Calculated properties

compound; space group; case; method; result
TaNb3Si3Ge; Pm; uniaxial [001] strain of +2.4%; LDA; calculated band gap 0.00 eV
Mg2SSe; R3m; -; PET-OMAD-S (machine-learned potential); "shear modulus (Hill average) 14.60 GPa; Young's modulus (Hill average) 39.90 GPa; elastic constant C11 73.50 GPa; elastic constant C12 39.45 GPa; elastic constant C13 35.48 GPa; elastic constant C33 80.39 GPa"
InGa2AlSb4; P1; P1 order with 60% unlike pairs; PET-OMat-S (machine-learned potential); formation energy -0.12 eV per atom
V2H; C222; -0.8% biaxial strain in the (100) plane; PBE; volume 9.8 Å³ per atom